Simulation summary

* NiF3, thin (11-20)-oriented layer, t ≈ 10 Å, outermost F atoms replaced with H: PBEsol total magnetic moment per atom 0.3 μB/atom
* CoPt3 (space group P-6m2), Fe substituting for Co, 1 in 9: LDA electronic density of states near the Fermi level (within about 0.4 eV) 1.168 states/eV per atom, degree of spin polarisation around E_F -36.30 %, net spin magnetization integrated over the cell 26.85 μ_B, largest atomic spin magnetic moment 3.008 μ_B
* T′-La2CuO4 (space group #139), arsenic dopant on an oxygen site (As_O) (6-fold site), 1-in-20 replacement: r2SCAN electronic density of states near the Fermi level (within about 0.4 eV) 0.155 states/eV per atom
* orthorhombic CdSe (space group #59), (100)-oriented surface, 4.3 Å thick film: HSE06 calculated band-gap energy 2.8 eV; vs experiment: bulk CdSe (P63mc): band gap 1.7 eV (bulk)
* trigonal Ta10Ge7 (space group #162), (11-20)-oriented surface, 7.7 Å thick film: optB88-vdW electronic density of states near the Fermi level (within about 0.2 eV) 0.525 states/eV per atom
* orthorhombic Sn7ZnO8 (space group #38), neutral tin-site vacancy (V_Sn) (site 1 of 5), 32 atoms/cell: HSE06+D3(BJ) calculated largest E_g near the Fermi energy 1.279 eV, calculated HOMO-LUMO energy gap ΔE_HL 0.169 eV
* rhombohedral Ca4Ag2ZnGa (space group #166), cadmium dopant on a silver site (Cd_Ag), 1-in-8 replacement: PBEsol substitution energy -0.2 eV
* hexagonal YTaN2 (space group #194), (11-20)-oriented surface, 4.7 Å thick film: PBEsol surface formation energy 2.6 J/m²
* monoclinic Mg3In2SnO8 (space group #8), neutral magnesium on the indium site (Mg_In) (site 1 of 2), 28 atoms/cell: LDA calculated largest E_g near the Fermi energy 1.622 eV, calculated HOMO-LUMO energy gap ΔE_HL 0.000 eV
* trigonal Ga3AlPSb3 (space group #156): HSE06 unit cell dimension a 4.209 Å, c 13.89 Å, crystal density 4.926 g/cm³, mean NN distance 2.544 Å, minimum interatomic distance 2.391 Å
* rhombohedral PtPbBi6I12 (space group #148), chlorine dopant on an iodine site (Cl_I) (2-fold site), 1-in-24 replacement: r²SCAN50 calculated largest E_g near the Fermi energy 3.771 eV, calculated HOMO-LUMO energy gap ΔE_HL 3.771 eV
* tetragonal VRu2Si (space group #123), molybdenum dopant on a vanadium site (Mo_V), 1-in-8 replacement: PBEsol (remark: doubtful) electronic density of states near the Fermi level (within about 0.4 eV) 1.071 states/eV per atom, degree of spin polarisation around E_F 25.67 %
* trigonal MoZnInF6 (space group #149): HSE12s calculated band-gap energy 4.0 eV
* Y5IrZn4 (space group P4/mmm), (110) surface, 4.9 Å film: LDA vacuum work function 2.8 eV
* MnFe2Ni (space group P4mm), (110) surface, 3.4 Å film: PBEsol+SOC surface formation energy 2.8 J/m²
* CaB2H8 (space group P42/m), Y substituting for Ca, 1 in 4: LDA (remark: doubtful: it includes the strain energy of another functional's geometry) substitution energy 1.4 eV